Crystal, Functional, Remark, Result
"AlxGa1−xN (x = 0.5625)/AlxGa1−xN (x = 0.75) heterojunction, coherently strained to (0001)-oriented Al0.5625Ga0.4375N", HSE06 with spin–orbit coupling, this method failed a lab check: barrier for holes, VBO (Al0.5625Ga0.4375N relative to Al0.75Ga0.25N) 0.0818 eV
Ba0.5Pb0.5Hf0.25Ti0.75O3/PbSn0.25Ti0.75O3 on BiSc0.75In0.25O3(001), a dielectric-dependent hybrid with spin–orbit coupling, -, VBO (Ba0.5Pb0.5Hf0.25Ti0.75O3 relative to PbSn0.25Ti0.75O3) -0.325 eV; computed band gap Eg of Ba0.5Pb0.5Hf0.25Ti0.75O3 2.81 eV; computed band gap Eg of PbSn0.25Ti0.75O3 2.52 eV
"InxAl1−xN (x = 0.125)/In0.125Al0.75Ga0.125N heterojunction, coherently strained to (0001)-oriented In0.125Al0.75Ga0.125N", HSE06 with spin–orbit coupling, this method failed a lab check: barrier for holes, VBO (In0.125Al0.875N relative to In0.125Al0.75Ga0.125N) -0.102 eV
"Ge/MgS heterojunction, coherently strained to (110)-oriented GaAs", HSE06 with spin–orbit coupling, -, VBO (Ge relative to MgS) 3.32 eV; computed band gap Eg of Ge 0.711 eV; computed band gap Eg of MgS 4.53 eV
"β-(AlxGa1−x)2O3 (x = 0.375)/β-Al1.25In0.25Ga0.5O3 heterojunction, coherently strained to (−201)-oriented β-Ga2O3", a dielectric-dependent hybrid with spin–orbit coupling, this method failed a lab check: barrier for holes, VBO (β-Al0.75Ga1.25O3 relative to β-Al1.25In0.25Ga0.5O3) 0.0222 eV
KNbO3/Ba0.5Sr0.5Hf0.25Ti0.75O3 on SrTiO3(001), a dielectric-dependent hybrid with spin–orbit coupling, -, VBO (KNbO3 relative to Ba0.5Sr0.5Hf0.25Ti0.75O3) -0.123 eV; computed band gap Eg of KNbO3 2.98 eV; computed band gap Eg of Ba0.5Sr0.5Hf0.25Ti0.75O3 3.63 eV
InAs0.6875P0.3125/Cd0.875Mg0.125S0.8125Se0.1875 on InP(110), HSE06 with spin–orbit coupling, -, VBO (InAs0.6875P0.3125 relative to Cd0.875Mg0.125S0.8125Se0.1875) 1.36 eV; computed band gap Eg of InAs0.6875P0.3125 0.660 eV; computed band gap Eg of Cd0.875Mg0.125S0.8125Se0.1875 2.16 eV
"Zn0.25Mg0.75S0.8125Se0.1875/Ge heterojunction, coherently strained to (110)-oriented Ge", HSE06 with spin–orbit coupling, -, VBO (Zn0.25Mg0.75S0.8125Se0.1875 relative to Ge) -2.73 eV; computed band gap Eg of Zn0.25Mg0.75S0.8125Se0.1875 3.78 eV; computed band gap Eg of Ge 0.716 eV
"β-Al0.75In0.5Ga0.75O3/β-(AlxGa1−x)2O3 (x = 0.25) heterojunction, coherently strained to (010)-oriented β-Al0.5Ga1.5O3", a dielectric-dependent hybrid with spin–orbit coupling, this method failed a lab check: barrier for holes, VBO (β-Al0.75In0.5Ga0.75O3 relative to β-Al0.5Ga1.5O3) 0.0391 eV
"GaN/AlxGa1−xN (x = 0.5625) heterojunction, coherently strained to (0001)-oriented GaN", HSE06 with spin–orbit coupling, this method failed a lab check: barrier for holes, VBO (GaN relative to Al0.5625Ga0.4375N) 0.346 eV
"KTaxNb1−xO3 (x = 0.5)/KxNa1−xNbO3 (x = 0.5) heterojunction, coherently strained to (001)-oriented SrTiO3", a dielectric-dependent hybrid with spin–orbit coupling, -, VBO (KTa0.5Nb0.5O3 relative to K0.5Na0.5NbO3) -0.117 eV; computed band gap Eg of KTa0.5Nb0.5O3 3.38 eV; computed band gap Eg of K0.5Na0.5NbO3 3.11 eV
ZnSe/In0.125Al0.25Ga0.625As on Ge(110), HSE06 with spin–orbit coupling, -, VBO (ZnSe relative to In0.125Al0.25Ga0.625As) -0.905 eV; computed band gap Eg of ZnSe 2.32 eV; computed band gap Eg of In0.125Al0.25Ga0.625As 1.50 eV
"Ge1−xSnx (x = 0.125)/Si0.71875Ge0.1875Sn0.09375 heterojunction, coherently strained to (001)-oriented Si0.5Ge0.5", HSE06 with spin–orbit coupling, -, VBO (Ge0.875Sn0.125 relative to Si0.71875Ge0.1875Sn0.09375) 0.734 eV; computed band gap Eg of Si0.71875Ge0.1875Sn0.09375 0.832 eV
"KxNa1−xTaO3 (x = 0.5)/CaHfO3 heterojunction, coherently strained to (001)-oriented K0.5Na0.5TaO3", a dielectric-dependent hybrid with spin–orbit coupling, -, VBO (K0.5Na0.5TaO3 relative to CaHfO3) 0.114 eV; computed band gap Eg of K0.5Na0.5TaO3 3.95 eV; computed band gap Eg of CaHfO3 6.72 eV
"Ge/ZnxCd1−xS (x = 0.5) heterojunction, coherently strained to (110)-oriented GaAs", HSE06 with spin–orbit coupling, -, VBO (Ge relative to Zn0.5Cd0.5S) 2.03 eV; computed band gap Eg of Ge 0.711 eV; computed band gap Eg of Zn0.5Cd0.5S 2.54 eV
Ba0.5Pb0.5Zr0.5Hf0.5O3/SrHfO3 on PbHfO3(001), a dielectric-dependent hybrid with spin–orbit coupling, -, VBO (Ba0.5Pb0.5Zr0.5Hf0.5O3 relative to SrHfO3) 0.862 eV; computed band gap Eg of Ba0.5Pb0.5Zr0.5Hf0.5O3 4.32 eV; computed band gap Eg of SrHfO3 6.43 eV
"AlxGa1−xN (x = 0.3125)/In0.0625Al0.4375Ga0.5N heterojunction, coherently strained to (0001)-oriented GaN", HSE06 with spin–orbit coupling, this method failed a lab check: barrier for holes, VBO (Al0.3125Ga0.6875N relative to In0.0625Al0.4375Ga0.5N) 0.0534 eV
"β-AlxIn1−xGaO3 (x = 0.75)/β-(AlxGa1−x)2O3 (x = 0.125) heterojunction, coherently strained to (010)-oriented β-Al0.25Ga1.75O3", a dielectric-dependent hybrid with spin–orbit coupling, this method failed a lab check: barrier for holes, VBO (β-Al0.75In0.25GaO3 relative to β-Al0.25Ga1.75O3) -0.0239 eV
GaN/Al0.25Ga0.75N on GaN(10−10), HSE06 with spin–orbit coupling, this method failed a lab check: barrier for holes, VBO (GaN relative to Al0.25Ga0.75N) 0.155 eV
"ZnO/MgxZn1−xO (x = 0.25) heterojunction, coherently strained to (0001)-oriented Cd0.0625Zn0.9375O", HSE06 with spin–orbit coupling, this method failed a lab check: barrier for holes, VBO (ZnO relative to Mg0.25Zn0.75O) 0.226 eV
SrSn0.25Ti0.75O3/LaAlO3 on La0.5Y0.5Al0.5Sc0.5O3(001), a dielectric-dependent hybrid with spin–orbit coupling, -, VBO (SrSn0.25Ti0.75O3 relative to LaAlO3) -0.152 eV; computed band gap Eg of SrSn0.25Ti0.75O3 3.89 eV; computed band gap Eg of LaAlO3 5.42 eV
GaN/In0.125Al0.8125Ga0.0625N on GaN(10−10), HSE06 with spin–orbit coupling, this method failed a lab check: barrier for holes, VBO (GaN relative to In0.125Al0.8125Ga0.0625N) 0.395 eV
La0.5Bi0.5YO3/BaZrO3 on BaZrO3(001), a dielectric-dependent hybrid with spin–orbit coupling, -, VBO (La0.5Bi0.5YO3 relative to BaZrO3) 0.859 eV; computed band gap Eg of La0.5Bi0.5YO3 4.09 eV; computed band gap Eg of BaZrO3 5.16 eV
CaTiO3/CaHf0.5Ti0.5O3 on LaGaO3(001), a dielectric-dependent hybrid with spin–orbit coupling, -, VBO (CaTiO3 relative to CaHf0.5Ti0.5O3) 0.334 eV; computed band gap Eg of CaTiO3 3.85 eV; computed band gap Eg of CaHf0.5Ti0.5O3 4.92 eV